DFT results

| Formula | Space group | Case | Method | Result | experimental value |
|---|---|---|---|---|---|
| gallium selenide Ga2Se5 | I4/m, #87 | point defect Si_Ga, 1 in 8 | HSE06 | computed max. energy gap near E_F 2.191 eV; computed energy separation between the highest filled and lowest empty states 0.000 eV | - |
| Rb2TeO2F4 | I4/m, #87 | - | HISS | computed max. energy gap near E_F 6.349 eV; computed energy separation between the highest filled and lowest empty states 6.349 eV | - |
| Pb10S9Se | C2/m | - | r2SCAN | computed max. energy gap near E_F 0.676 eV; computed energy separation between the highest filled and lowest empty states 0.676 eV | - |
| rubidium potassium sulfide RbKS | Pnma, #62 | point defect Ca_Rb, 1 in 8 | HSE06 | computed max. energy gap near E_F 2.302 eV; computed energy separation between the highest filled and lowest empty states 0.215 eV; net spin magnetization integrated over the cell 1 μ_B; highest spin magnetic moment among all atomic sites 0.113 μ_B | - |
| Ga8Te3Se3S2 | Cm, #8 | neutral point defect V_S (site 1 of 2), 32-atom cell | LDA | computed max. energy gap near E_F 0.377 eV; computed energy separation between the highest filled and lowest empty states 0.377 eV | - |
| HgZn5Se3Te3 | P3m1, #156 | - | LDA | computed max. energy gap near E_F 0.260 eV; computed energy separation between the highest filled and lowest empty states 0.260 eV | - |
| NaBa4B3N6 | Im-3m, #229 | neutral point defect Ba_i, 28-atom cell | PBEsol+D3(BJ) | computed max. energy gap near E_F 0.846 eV; computed energy separation between the highest filled and lowest empty states 0.000 eV | - |
| Tl3SeI | P63/mmc, #194 | neutral point defect Cu_i, 30-atom cell | HSE06 | computed max. energy gap near E_F 1.347 eV; computed energy separation between the highest filled and lowest empty states 0.000 eV | - |
| Cd3Zn4S3Te4 | R3m, #160 | - | PBE0-1/3 | computed max. energy gap near E_F 1.949 eV; computed energy separation between the highest filled and lowest empty states 1.949 eV | - |
| Al6PAsSb4 | P1, #1 | neutral point defect P_i, 48-atom cell | HSE06+SOC | computed max. energy gap near E_F 1.006 eV; computed energy separation between the highest filled and lowest empty states 1.006 eV; net spin magnetization integrated over the cell 0.995 μ_B; highest spin magnetic moment among all atomic sites 0.283 μ_B; maximum magnitude of the site-projected orbital moment 0.002 μ_B | - |
| kesterite Ag2ZnGeSe4 | - | point defect Cl_Se, 1 in 16 | r2SCANh | computed max. energy gap near E_F 0.768 eV; computed energy separation between the highest filled and lowest empty states 0.768 eV; net spin magnetization integrated over the cell 1 μ_B; highest spin magnetic moment among all atomic sites 0.230 μ_B | - |
| bridgmanite (magnesium metasilicate) | Pnma, #62 | point defect Pb_Mg, 1 in 8 | TPSS | computed max. energy gap near E_F 3.777 eV; computed energy separation between the highest filled and lowest empty states 3.777 eV | undoped MgSiO3 (enstatite, Pbca): band gap = 8.8 eV (300 K, normal-incidence specular reflectance) |